Calculated properties

| crystal | space group | case | theory | remark | result |
|---|---|---|---|---|---|
| amorphous ternary oxide containing indium and gallium in a mole ratio of 3 to 1 | - | O atom (bonded to 3 In and 1 Ga at 1.91 to 2.36 Å), pristine structure from quench run 2 | r2SCAN with semicore states | such values missed their lab check; a learned potential made the glass | ¹⁷O quadrupole coupling constant (C_Q) -2.92 MHz |
| an O vacancy holding one H in amorphous Ga2O3 | - | mean over sites | DD-PBE0 | a learned potential made the glass; not checked against measurements; leaves out levels buried in the valence band, so may be too shallow | occupied defect Kohn–Sham eigenvalue relative to the CBM, charge -1 -3.14 eV |
| gaseous Si(OMe)3(hfac) | - | hfac: hexafluoroacetylacetonato | PBE0-D3(BJ) | - | minimum Si-O distance from the central atom to a ligand 1.610 Å; longest silicon-oxygen distance from centre to ligand 3.250 Å; partial charge on the central Si from IAO population analysis 1.83 e; QTAIM charge on the central Si 3.28 e |
| Si-Si bond cleavage in Si(OH)3-SiH3 (a cluster model of silicon) by HF2⁻ in aqueous solution | - | extra explicit waters: 6, etchant: 1 M, mechanism: associative, path: alternative to the lowest found | LC-ωPBE-D3(BJ)/SMD//B3LYP-D4 | this method missed its lab check | largest free energy barrier at 25 °C measured from the reactants or any preceding minimum 82.3 kJ/mol |
| CH3N(C)CH2CCH2 adsorbed on the Ni (111) facet | - | - | r2SCAN+rVV10//rev-vdW-DF2 | the same calculation in rev-vdW-DF2 missed its lab check | ΔE_form with CH4, NH3 and H2 gases as the energy reference 5.76 eV |
| oxygen vacancy in an O-excess (6.2 nm⁻²) stack of amorphous Al2O3 between W(110) electrodes | - | distance to the outermost electrode plane 7.5 Å, interface 1, in am-Al2O3, coordination 3 Al, sheet density 8.8×10¹³ cm⁻² | r2SCAN meta-GGA | one site in one model | defect charge state q at the Fermi level of the electrode 2 e; shortest cross-vacancy Al-Al distance 3.31 Å |
| nitrogen substituting for oxygen in amorphous indium gallium zinc oxide (In:Ga:Zn = 3:1:1) | - | charge 0, with N bonded to In at 2.14 Å, In at 2.23 Å, In at 2.28 Å, In at 2.60 Å | r2SCAN meta-GGA | a learned potential made the glass | net charge on that N (Bader partitioning) -1.21 e |
| the reaction Al(Me-amd)(CH3)2* → Al(Me-amd)(CH3)* + CH3* on Cu(111) | - | Me-amd: N,N'-dimethylacetamidinate | optB88-vdW//rev-vdW-DF2 | this method puts whole depositions too far uphill | energy of reaction with all species adsorbed separately -0.01 eV |
| gaseous Nb(OMe) | - | name: methoxoniobium | B2GP-PLYP-D3(BJ)//ωB97X-D3(BJ) | the triplet is spin-contaminated, so the true gap may differ much | E(triplet) − E(quintet) 0.22 eV |
| two-atom system of uncharged Cr and Cu in free space | - | lowest electronic state found, relative to the separated-atom limit | scalar-relativistic MP2 | not checked against measurements | interaction energy at a separation of 1.5 Å 7.124 eV; interaction energy at a separation of 1.8 Å 1.118 eV; interaction energy at a separation of 2 Å -0.484 eV; interaction energy at a separation of 2.2 Å -1.126 eV |
| P21/c ZrO2 with 12.5% of the cations replaced by In and 12.5% by Ta | - | cell and ions relaxed to zero stress, single Zr24In4Ta4O64 SQS cell | r2SCAN meta-GGA | not checked against measurements | mean electronic dielectric constant 4.87 |
| AlN(10-10) surface with one terminal Al-F bond per top-layer Al and one terminal N-H bond per top-layer N | - | etch step *AlF + *N + HF(g) + H2O(g) → *AlF-F + *N-H + H2O(g) (HF splitting its H-F bond over AlF and N, with H2O as the proton's relay), in-plane cell area of 0.93 nm² | rev-vdW-DF2//r2SCAN+rVV10 | not checked against measurements; a better way to the gas may need less | desorption energy of the gas-phase product 0.60 eV |
| titanium | No. 194 | Mn substituting for Ti at the I2 intrinsic stacking fault on (0001) | r2SCAN meta-GGA | this method missed its lab check; this method probably overstates the magnetism | change in fault energy per 1% of sites, estimated for a dilute random solid solution -12.3 mJ/m² |
| Ir80C20 (amorphous) | - | prepared by the melt-quenching technique | GGA-PBEsol | some light atoms bonded to each other; not fully relaxed; a learned potential made the glass | D(E_F) 0.85 states/(eV atom) |
| wurtzite gallium nitride | - | N self-interstitial next to a B substitutional on Ga (N_i–B_Ga), charge 0, spin 1/2, about Cs symmetry, nucleus: N with 1 N at 1.35 Å, 1 B at 1.50 Å and 1 Ga at 2.17 Å, part of the defect and with the most spin | r2SCAN on HSE06 geometries | in a test radical the isotropic part was over 25% off the all-electron value | ¹⁴N isotropic hyperfine coupling constant 44.5 MHz; dipolar hyperfine coupling T of ¹⁴N (A∥ = A_iso + 2T) 33.3 MHz |
| the bcc W(110) / one sheet of 2H-MoS2 / bcc W(110) junction | - | listed from the bottom up, matched at 6:5:6 surface cells, strained by up to 1.2%, each crystal's close-packed rows turned from the last one's by 19° then 19°, taking the sheet's zigzag rows | PBEsol with spin–orbit coupling + Landauer transport | the same calculation in r2SCAN missed its lab check on sharp joins of pure metals; an idealized interface | AR 3.37 fΩ m²; electron reflection coefficient R (mean) 71.2 %; ballistic Landauer conductance per unit area 0.2110 ×10¹⁵ S/m² |
| methylated amorphous SiO2 with 2.8 Si-CH3/nm² and 1.4 OH/nm² (model of SiOCH) | - | reaction OH* + imidazole → N2C3H3* + H2O, cell footprint 1.45 nm², gas pressure set to 10 Pa | transition-state theory on ωB97M-V//r2SCAN+rVV10 | r2SCAN+rVV10 missed its lab check on sticking probabilities; one patch of a glass that a learned potential made; the slab may have a lower form | log10 of the net turnover frequency in s⁻¹ at 150 °C, neglecting competing reactions -16.5; log10 of the net turnover frequency in s⁻¹ at 250 °C, neglecting competing reactions -13.4; log10 of the net turnover frequency in s⁻¹ at 350 °C, neglecting competing reactions -11.3; log10 of the net turnover frequency in s⁻¹ at 450 °C, neglecting competing reactions -9.8 |
| the fcc Cu(111) / about 15 Å of melt-quenched TiN / fcc Cu(111) junction | - | the lowest in energy of 3 small samples, listed from the bottom up, close-packed rows parallel, the two leads twinned | PBEsol + Landauer transport | the same calculation in r2SCAN missed its lab check on sharp joins of pure metals; a learned potential made the glass; the film is partly ordered | AR 4.56 fΩ m²; electron reflection coefficient R (mean) 83.6 %; ballistic Landauer conductance per unit area 0.1831 ×10¹⁵ S/m² |
| gaseous Ti(NMe2)3 | - | name: tris(dimethylamido)titanium | binary-encounter-Bethe (BEB) theory on Hartree-Fock orbitals with an ωB97M-V threshold | not checked against measurements; Hartree-Fock's electronic state may differ from DFT's | maximum total ionisation cross section by electron impact 27.2 Å²; E(σ_max) for electron-impact ionization 76 eV |
| gaseous Zn(NHtBu) | - | name: (tert-butylamido)zinc | ωB97M-V//ωB97X-D3(BJ) | not checked against measurements | ionization energy without geometry relaxation 7.59 eV; VEA 1.12 eV; adiabatic electron affinity (EA_a) 1.30 eV; VDE of the anion 1.55 eV |
| monoclinic (P21/c) Hf0.5Zr0.5O2 | - | clamped to the polar phase's (111) plane at -2% biaxial strain, in its own lowest orientation, one quasi-random Hf16Zr16O64 cell | r2SCAN meta-GGA | not checked against measurements; the monoclinic phase is strongly distorted | mean static dielectric constant at fixed strain 21.3; strain-clamped static permittivity along the film normal, long axis at ~55° and twofold axis at ~55° to the normal, normal within its acute angle 20.4; mean electronic dielectric constant 4.69; lowest eigenvalue of the clamped static dielectric tensor 15.6; median principal value of the static relative permittivity tensor, constant strain 21.1; maximum principal value of the clamped static dielectric tensor (constant strain) 27.2 |
| an adatom of F on free-standing monolayer arsenene (buckled honeycomb) | - | - | HSE06 hybrid DFT | such sites, shapes and spins missed their lab check | vertical distance of F above the outermost atomic plane, charge 0 1.56 Å; q_Bader(F), charge state 0 -0.72 e; N_↑ − N_↓ (q = -1) 0.0 μB; shortest F–As interatomic distance at charge -1 1.99 Å; vertical distance of F above the outermost atomic plane, charge -1 1.42 Å; q_Bader(F), charge state -1 -0.78 e |
| a free-standing (001) film of 6 cation layers cut from tetragonal (P42/nmc) ZrO2 | - | indexed on a 3.6 × 3.6 × 5.2 Å cell, with 2 HF taken up on each face per 26 Å² cell | r2SCAN+rVV10 | not checked against measurements; it may have no barrier to the lower form; only metastable | mean Bader charge of the cations in cation layer 1, counted inward from the surface and averaged over the two faces 2.69 e; mean Bader charge of the cations in cation layer 2, counted inward from the surface and averaged over the two faces 2.69 e; mean Bader charge of the cations in cation layer 3, counted inward from the surface and averaged over the two faces 2.69 e |
| indium gallium zinc oxide | No. 160 | Co substitutional on In (Co_In), ordered supercell, charge state 0, 1E+20 defects/cc, isotropic average | r2SCAN + T-matrix and Boltzmann transport | this method missed its lab check; the real, disordered material conducts heat much less well | κ_L at 200 K 38.9 W/m·K; κ_L at 400 K 16.3 W/m·K; κ_L at 600 K 10.4 W/m·K |
| SiO2/Si(001) (model 2) | - | Si dangling bond (backed by three Si, a centre of the Pb family) (charge 0; spin moment 1 μB; 1.3 Å into the Si from the interface; nearest its centre are Si at 0.0 Å, Si at 2.3 Å and Si at 2.3 Å) in a stack | PBEsol on HSE06 geometries | atoms' shifts narrowly missed their lab check; one small model of the interface | defect-induced initial-state Si 2p core-level shift for one atom 3.6 Å from the defect center 0.01 eV; defect-induced O 1s BE shift without final-state effects (mean of 2 atoms 3.8 Å from the defect center) -0.01 eV; defect-induced initial-state Si 2p core-level shift for one atom 3.8 Å from the defect center 0.00 eV; defect-induced initial-state Si 2p core-level shift for one atom 3.9 Å from the defect center 0.01 eV; defect-induced Si 2p BE shift without final-state effects (mean of 3 atoms 4.0 Å from the defect center) 0.00 eV |
| cyclo-C(CCH2)CCHCHCH adsorbed on the Ni/Si-terminated NiSi(111) surface | - | - | rev-vdW-DF2 | - | minimum adsorbate–surface C–Si distance 1.89 Å; minimum adsorbate–surface C–Ni distance 2.31 Å; maximum C-C bond length within the adsorbate 1.54 Å |
| clean W(110) surface | - | reaction [C5H14NSi]* + Hf(OtBu)4 → OtBu* + [C5H14NSi]Hf(OtBu)3* (Hf(OtBu)4 = tetrakis(tert-butoxo)hafnium) at a full inhibitor layer of (dimethylamino)trimethylsilane (bound by SiMe3(NMe2) → SiC5H14N* + ½ H2; 2.0 per nm²), supercell area of 1.48 nm² | r2SCAN+rVV10 | not checked against measurements; from a constrained structure, not a true saddle | transition-state energy referenced to the reactants at infinite separation 2.28 eV; energy barrier with respect to the adsorbed state 3.06 eV |
| wurtzite-type ZnO | - | fully relaxed cell | GGA-PBEsol | - | a 3.229 Å; c lattice parameter 5.214 Å |
| bixbyite In2O3 | Ia-3 | C on O's site next to interstitial H, charge +1, C1 symmetry, local vibrational mode: the 3rd highest of 6, a bend or wag of H across its bond to C | PBEsol at r2SCAN's lattice | - | wave number within the harmonic approximation 902 cm-1 |
| V_O with added H near the a-SiO2/a-InGaZnO4 interface | - | 1.6 Å from interface 1 on the amorphous SiO2 side | HSE06 hybrid DFT | one site in one model; a nearby site is lower; a lower state of another sort isn't counted; the passivant doesn't stay bonded at the defect; not checked against measurements | E_b(H) at constant q = +1 (vs. free H atom, E_b > 0 means bound) 4.30 eV |
| Mo | Im-3m | Au migration by the vacancy mechanism, path: the lowest for long-range travel, on Mo's site, paired with a vacancy of Mo | r2SCAN meta-GGA | - | activation barrier for hopping 1.50 eV |
| dissociative (e,2e) reaction of gas-phase ZrHCl2 leading to neutral ZrCl2 and the H⁺ ion | - | - | ωB97M-V//ωB97X-D3(BJ) | not checked against measurements | 0 K thermochemical limit for the reaction 16.57 eV |